{"compound": "YScZn2Sn2", "space_group": "P6_3/mmc, no. 194", "method": "r2SCAN", "density of states at the Fermi energy including spin-orbit interaction [per eV per atom]": 0.16}
{"compound": "ordered Ta0.5Nb0.5Mo", "space_group": "F-43m, no. 216", "method": "r2SCAN", "density of states at the Fermi energy including spin-orbit interaction [per eV per atom]": 0.64}
{"compound": "Pd4AuAl", "space_group": "C2/m, no. 12", "method": "r2SCAN", "density of states at the Fermi energy including spin-orbit interaction [per eV per atom]": 0.38}
{"compound": "VPd3Pt4", "space_group": "C2/m", "method": "r2SCAN", "density of states at the Fermi energy including spin-orbit interaction [per eV per atom]": 0.89}
{"compound": "Sc4GeTe2S", "space_group": "P2/m", "method": "r2SCAN", "density of states at the Fermi energy including spin-orbit interaction [per eV per atom]": 0.41}
{"compound": "La3Au4Ge4", "space_group": "C2/m", "method": "r2SCAN", "density of states at the Fermi energy including spin-orbit interaction [per eV per atom]": 0.33}
{"compound": "RbNp2S4", "space_group": "P2/m", "method": "r2SCAN+rVV10", "density of states at the Fermi energy including spin-orbit interaction [per eV per atom]": 0.22}
{"compound": "Tl5CrSe4", "space_group": "C2/m, no. 12", "method": "r2SCAN+rVV10", "density of states at the Fermi energy including spin-orbit interaction [per eV per atom]": 0.05}
{"compound": "YPt9Al2", "space_group": "P4/mmm, no. 123", "method": "r2SCAN", "density of states at the Fermi energy including spin-orbit interaction [per eV per atom]": 0.61, "atomization energy per atom with SOC [eV/atom]": 5.58}
{"compound": "InSn3Te4", "space_group": "P4/mmm", "method": "r2SCAN+rVV10", "density of states at the Fermi energy including spin-orbit interaction [per eV per atom]": 0.19}
{"compound": "TaIr3", "space_group": "P6_3/mmc, no. 194", "method": "r2SCAN", "density of states at the Fermi energy including spin-orbit interaction [per eV per atom]": 0.34, "atomization energy per atom with SOC [eV/atom]": 7.40}
{"compound": "YPu5P6", "space_group": "C2/m, no. 12", "method": "r2SCAN", "density of states at the Fermi energy including spin-orbit interaction [per eV per atom]": 1.11}
{"compound": "CsCuUTe4", "space_group": "P2_1/m, no. 11", "method": "r2SCAN+rVV10", "density of states at the Fermi energy including spin-orbit interaction [per eV per atom]": 0.18}
{"compound": "Sc4RhPt5", "space_group": "C2/m, no. 12", "method": "r2SCAN", "density of states at the Fermi energy including spin-orbit interaction [per eV per atom]": 0.37, "atomization energy per atom with SOC [eV/atom]": 5.86}
{"compound": "Y4Cu3Au", "space_group": "Pmm2, no. 25", "method": "r2SCAN", "density of states at the Fermi energy including spin-orbit interaction [per eV per atom]": 0.78}
{"compound": "Ba3SnP3", "space_group": "Pnma", "method": "r2SCAN+rVV10", "density of states at the Fermi energy including spin-orbit interaction [per eV per atom]": 0.07}
{"compound": "PdAu6Zn8", "space_group": "R-3, no. 148", "method": "r2SCAN", "density of states at the Fermi energy including spin-orbit interaction [per eV per atom]": 0.32}
{"compound": "FrNi(CO3)2", "space_group": "R-3, no. 148", "method": "r2SCAN+U", "density of states at the Fermi energy including spin-orbit interaction [per eV per atom]": 0.20}
{"compound": "HfCo8Zn3", "space_group": "P3m1, no. 156", "method": "r2SCAN", "density of states at the Fermi energy including spin-orbit interaction [per eV per atom]": 0.83, "atomization energy per atom with SOC [eV/atom]": 3.99}
{"compound": "PuCl2", "space_group": "P-3m1, no. 164", "method": "r2SCAN+rVV10", "density of states at the Fermi energy including spin-orbit interaction [per eV per atom]": 0.16}
{"compound": "CaPdSn", "space_group": "Pnma, no. 62", "method": "r2SCAN", "density of states at the Fermi energy including spin-orbit interaction [per eV per atom]": 0.38}
{"compound": "Ti4BBi2", "space_group": "I4/m, no. 87", "method": "r2SCAN", "density of states at the Fermi energy including spin-orbit interaction [per eV per atom]": 0.55}
{"compound": "W2Co5Rh", "space_group": "Amm2, no. 38", "method": "r2SCAN", "density of states at the Fermi energy including spin-orbit interaction [per eV per atom]": 0.60, "atomization energy per atom with SOC [eV/atom]": 5.40}
{"compound": "SrNi6Sn6", "space_group": "Immm", "method": "r2SCAN", "density of states at the Fermi energy including spin-orbit interaction [per eV per atom]": 0.59}
{"compound": "Y3Pd2Au3", "space_group": "P-62m", "method": "r2SCAN", "density of states at the Fermi energy including spin-orbit interaction [per eV per atom]": 0.62}
{"compound": "TlCoPaSe3", "space_group": "Cmcm, no. 63", "method": "r2SCAN+rVV10", "density of states at the Fermi energy including spin-orbit interaction [per eV per atom]": 0.22}
{"compound": "La5Ir2In", "space_group": "I4/mcm", "method": "r2SCAN", "density of states at the Fermi energy including spin-orbit interaction [per eV per atom]": 0.97}
{"compound": "BaAu12Ga6", "space_group": "R-3m, no. 166", "method": "r2SCAN", "density of states at the Fermi energy including spin-orbit interaction [per eV per atom]": 0.31}
{"compound": "Sc4PtGaO", "space_group": "Cmcm, no. 63", "method": "r2SCAN", "density of states at the Fermi energy including spin-orbit interaction [per eV per atom]": 0.62}
{"compound": "Au5Zn7", "space_group": "C2/m, no. 12", "method": "r2SCAN", "density of states at the Fermi energy including spin-orbit interaction [per eV per atom]": 0.25}
{"compound": "LaPd4CuSb2", "space_group": "R-3m, no. 166", "method": "r2SCAN", "density of states at the Fermi energy including spin-orbit interaction [per eV per atom]": 0.48}
{"compound": "Ca4AmN5", "space_group": "I4/m", "method": "r2SCAN", "density of states at the Fermi energy including spin-orbit interaction [per eV per atom]": 0.27}